First-principles data

At the HSE06 level, the As_N-Zn_Ga complex in wurtzite gallium nitride (ground-state configuration in each charge state) (remark: the spin is unsure; it may have changed its form; not checked against measurements) shows a change in defect formation energy at +2% biaxial strain in the (001) plane for charge state +1, with the Fermi level at the VBM of -482 meV.

According to HSE06, La on Hf's site next to Y on Hf's site in HfSiO4 [I41/amd] (in its lowest form at each charge) (remark: the supercell may bias an open shell's anisotropy; it may have changed its form; not checked against measurements) has a change in defect formation energy at +2% biaxial strain in the (001) plane for charge state -1, with the Fermi level at the VBM of -925 meV.

At the HSE06 level, the C_O-Sr_Hf complex in HfZrO4 (HZO) [Pc] (ordered alloy, lowest-energy configuration for each charge state) (remark: the supercell may bias an open shell's anisotropy; a charge isn't stable at this strain; not checked against measurements) shows a change in defect formation energy at +2% biaxial strain in the (001) plane for charge state -1, with the Fermi level at the VBM of -438 meV.